Within r²SCAN, a (100)-oriented surface of Al2Ni4Y3 (C2/m, No. 12) (top layer half a layer of Y, then Ni) is found to have a tensile surface stress averaged over directions of 0.7 N/m.
A (100)-oriented surface of AuBe5-type Cu5Lu (top layer half a layer of Cu, then 2 Cu) was studied in r²SCAN, where its tensile surface stress averaged over directions equals 0.6 N/m.
A (010)-oriented surface of MgLi2Br4 (Cmmm, No. 65) (top layer half a layer of MgBr2, then Br) was studied in r²SCAN, where its tensile surface stress averaged over directions equals 0.4 N/m.
The (001) surface of CuMo3S4 (P-1) (ending in Cu over S) was studied in r²SCAN, where its tensile surface stress averaged over directions equals -1.3 N/m.
A (10-11)-oriented surface of CrAs (P63/mmc, No. 194) (top layer half a layer of Cr, then As) was studied in r²SCAN, where its tensile surface stress averaged over directions equals 0.3 N/m.
Within r²SCAN+U, a (001)-oriented surface of Fe4CaO6 (Cmcm, No. 63) (top layer half a layer of O, then Fe) is found to have a tensile surface stress averaged over directions of 0.4 N/m.
Within r²SCAN, a (102)-oriented surface of CuNi3 (P4/mmm, No. 123) (top layer CuNi3, then CuNi3) is found to have a tensile surface stress averaged over directions of 2.1 N/m.
A (103)-oriented surface of Cu2TlS2 (I4/mmm, No. 139) (top layer Cu, then S) was studied in r²SCAN, where its tensile surface stress averaged over directions equals 0.0 N/m.
A (011)-oriented surface of Ga2Mg5Sr (Immm, No. 71) (top layer half a layer of Sr, then Mg) was studied in r²SCAN, where its tensile surface stress averaged over directions equals 0.2 N/m.
A (-111)-oriented surface of C12H12Br3N2Sb (P-1, No. 2) (top layer H (out of CH2), then H, half a layer of H, half a layer of H, CH (out of CH2) and C) was studied in r²SCAN+rVV10, where its tensile surface stress averaged over directions equals 0.1 N/m.
Within r²SCAN, a (100)-oriented surface of ReCeB4 (Pbam, No. 55) (top layer B (out of CeReB), then B, CeRe (out of CeReB), B, B, B, B, CeReB, B, B, CeReB and B) is found to have a tensile surface stress averaged over directions of 2.0 N/m.
Within r²SCAN, a (010)-oriented surface of La5B2N6 (C2/m, No. 12) (top layer La5B2N6, then La5B2N6) is found to have a tensile surface stress averaged over directions of 0.2 N/m.
A (10-10)-oriented surface of GaRhHf (P-62m, No. 189) (top layer half a layer of GaRhHf, then Ga) was studied in r²SCAN, where its tensile surface stress averaged over directions equals 1.2 N/m.
Within r²SCAN+rVV10, a (010)-oriented surface of Cd3TeSe2 (Fdd2, No. 43) (top layer Se, then Cd2Te) is found to have a tensile surface stress averaged over directions of 0.4 N/m.
Within r²SCAN+rVV10, the (0001) surface of Na2(NH3)2B12H12 (P-3m1) (ending in 3 H over N and 3 H) is found to have a tensile surface stress averaged over directions of -0.2 N/m.
A (101)-oriented surface of Pb2KBr5 (I4/mcm, No. 140) (top layer half a layer of Br, then Br and Pb) was studied in r²SCAN+rVV10, where its tensile surface stress averaged over directions equals 0.2 N/m.
Within r²SCAN, a (310)-oriented surface of Ti5Se4 (I4/m, No. 87) (top layer Se, then Ti, Se and Ti) is found to have a tensile surface stress averaged over directions of -0.4 N/m.
Within r²SCAN, a (102)-oriented surface of Al2ScY (P4/mmm, No. 123) (top layer Al, then YSc) is found to have a tensile surface stress averaged over directions of 1.5 N/m.
Within r²SCAN, a (110)-oriented surface of EuGe2 (Cmmm, No. 65) (top layer Ge, then Eu) is found to have a tensile surface stress averaged over directions of 0.1 N/m.
Within r²SCAN, a (001)-oriented surface of Co2YSi (Cmcm, No. 63) (top layer Co2YSi, then Co2YSi) is found to have a tensile surface stress averaged over directions of 1.1 N/m.
Within r²SCAN, the (100) surface of MnCo2Al3 (P4/mmm) (ending in half a plane of Al over MnCo2) is found to have a tensile surface stress averaged over directions of 2.0 N/m.
The (0001) surface of BaSr2V2O8 (R-3m) (ending in Sr over 3 O) was studied in r²SCAN, where its tensile surface stress averaged over directions equals 0.7 N/m.
A (111)-oriented surface of Sr5BaTe6 (C2/m, No. 12) (top layer Sr2Te2, then BaSrTe2) was studied in r²SCAN+rVV10, where its tensile surface stress averaged over directions equals 0.4 N/m.
Within r²SCAN, a (001)-oriented surface of BaFe2IrO8 (P-1, No. 2) (top layer half a layer of Ba, then O) is found to have a tensile surface stress averaged over directions of 1.0 N/m.